DFT results

* orthorhombic CuFe$_{5}$Pt$_{2}$ [Cmmm]: MACE-MPA-0 (machine-learned potential) lowest zone-centre optic mode frequency (negative when imaginary) 76.61 cm^-1
* rhombohedral B$_{6}$N$_{5}$Sb [R32]: GFN1-xTB (tight binding) (remark: doubtful: it relaxed to a cell whose proportions differ from the given one's by over 8%) lowest zone-centre optic mode frequency (negative when imaginary) -211.9 cm^-1
* hexagonal ruthenium aluminide [P$\bar{6}$m2]: PET-OMat-S (machine-learned potential) lowest zone-centre optic mode frequency (negative when imaginary) 221.9 cm^-1
* zinc-blende gallium arsenide [F$\bar{4}$3m], +3% biaxial (001) strain at constant perpendicular cell length: GFN1-xTB (tight binding) lowest zone-centre optic mode frequency (negative when imaginary) 189.8 cm^-1
* rhombohedral ordered Mg$_{0.5}$Zn$_{0.5}$Se [R$\bar{3}$m], [0001] axis strained uniaxially by +1%: DFT-PBE lowest zone-centre optic mode frequency (negative when imaginary) 36.54 cm^-1
* orthorhombic ordered Sn$_{0.5}$Ge$_{0.5}$S [Pmn2$_{1}$]: rVV10 lowest zone-centre optic mode frequency (negative when imaginary) 39.96 cm^-1
* NiRu [P4/mmm]: revPBE lowest zone-centre optic mode frequency (negative when imaginary) 172.4 cm^-1
* hexagonal Mg$_{2}$Bi [P6/mmm]: DFT (LDA) (remark: doubtful) lowest zone-centre optic mode frequency (negative when imaginary) 67.03 cm^-1
* Y2Te2S [R-3m], on the lattice of Bi2Te2S: DFT (LDA) lowest zone-centre optic mode frequency (negative when imaginary) 48.95 cm^-1
* tetragonal HgBeS$_{2}$ [P4/mmm]: PET-OMAD-S (machine-learned potential) lowest zone-centre optic mode frequency (negative when imaginary) -340.7 cm^-1
* ordered In$_{0.5}$Ga$_{0.5}$S, 2D form, using the InGaSe$_{2}$ cell parameters: DFT-PBE lowest zone-centre optic mode frequency (negative when imaginary) 53.40 cm^-1
* CuAu-ordered In$_{0.5}$Ga$_{0.5}$Sb: DFT-PBE lowest zone-centre optic mode frequency (negative when imaginary) 42.53 cm^-1
* wurtzite ZnO [P63mc]: PBEsol+D3(BJ) lowest zone-centre optic mode frequency (negative when imaginary) 85.32 cm^-1
* BaPO3 [P21/c]: MACE-MPA-0 (machine-learned potential) lowest zone-centre optic mode frequency (negative when imaginary) 52.52 cm^-1
* Sc3AlN4 [Cmmm], +2% uniaxial strain along [001], other dimensions held: CHGNet 0.3.0 (machine-learned potential) lowest zone-centre optic mode frequency (negative when imaginary) -93.45 cm^-1
* rhombohedral rhodium(III) oxide [R$\bar{3}$c], (0001) in-plane biaxial strain of +0.8%: DFT-PBE lowest zone-centre optic mode frequency (negative when imaginary) 186.7 cm^-1